Simulation summary

Q: What does DFT (r2SCAN) give for V6Fe3B [No. 63]?
A: The volume is 12.0 Å³ per atom.

Q: What does DFT (r2SCAN) give for Li2Ti2VN5 [No. 9]?
A: The volume is 10.7 Å³ per atom.

Q: What does DFT (r2SCAN) give for B5C2 [No. 5]?
A: The volume is 6.8 Å³ per atom.

Q: What does DFT (r2SCAN) give for Re2FePt [P-6m2]?
A: The volume is 14.1 Å³ per atom.

Q: What does DFT (r2SCAN) give for Ta7Bi [No. 129] (spin-unpolarized)?
A: The volume is 19.8 Å³ per atom.

Q: What does DFT (r2SCAN) give for W3Re2B4C3 [No. 160]?
A: The volume is 9.7 Å³ per atom.

Task: estimate the DFT (r2SCAN) result for ScNi4Al3 [R-3m].
Answer: volume 12.7 Å³ per atom

Task: estimate the r2SCAN+rVV10 result for Fe2ScSbS5 [C2/m].
Answer: volume 18.9 Å³ per atom

Task: estimate the DFT (r2SCAN) result for Ba2CuO2(BO3) [No. 10].
Answer: volume 16.1 Å³ per atom

Task: estimate the r2SCAN+rVV10 result for MgMnFeS3 [P4/nmm].
Answer: volume 17.4 Å³ per atom

Q: What does r2SCAN+rVV10 give for ZrSi2S6 [No. 14]?
A: The volume is 23.2 Å³ per atom.

Q: What does DFT (r2SCAN) give for IrZn4C3 [No. 7]?
A: The volume is 12.5 Å³ per atom.

Task: estimate the DFT (r2SCAN) result for ordered W0.5Mo1.5N3 [No. 193].
Answer: volume 10.7 Å³ per atom

Q: What does DFT (r2SCAN) give for ScNi4P2 [P42/mnm]?
A: The volume is 12.0 Å³ per atom.

Task: estimate the DFT (r2SCAN) result for Ta3N4 [No. 38].
Answer: volume 10.4 Å³ per atom

Task: estimate the r2SCAN+rVV10 result for MoTcBr7 [No. 166].
Answer: volume 31.5 Å³ per atom

Q: What does DFT (r2SCAN) give for Ni5SbS2 [I4/mmm]?
A: The volume is 14.8 Å³ per atom.

Task: estimate the DFT (r2SCAN) result for MgSc3GeN5 [No. 6].
Answer: volume 11.9 Å³ per atom

Q: What does r2SCAN+U give for Zn2FeScO5 [P63/mmc]?
A: The volume is 11.5 Å³ per atom.

Q: What does r2SCAN+rVV10 give for Rh2ZrS5 [No. 164]?
A: The volume is 20.5 Å³ per atom.

Q: What does r2SCAN+rVV10 give for Ac2MgAgSbAs2 [No. 160]?
A: The volume is 28.9 Å³ per atom.

Q: What does r2SCAN+rVV10 give for Mg5Se3 [No. 63]?
A: The volume is 21.1 Å³ per atom.

Task: estimate the DFT (r2SCAN) result for V8B [Cmcm].
Answer: volume 12.5 Å³ per atom

Task: estimate the r2SCAN+U+rVV10 result for Ni18O17(OH)2 [R-3m].
Answer: volume 8.8 Å³ per atom